DFT results

Y2AgGa3 (space group P3m1) by r2SCAN → absorption of a small sphere in water (400 to 700 nm) 13 μm²/μm³, absorption of a small sphere in water (700 to 1350 nm) 3.6 μm²/μm³
Rh2CuAl3 (space group Cmmm) by r2SCAN → absorption of a small sphere in water (400 to 700 nm) 24 μm²/μm³, absorption of a small sphere in water (700 to 1350 nm) 6.0 μm²/μm³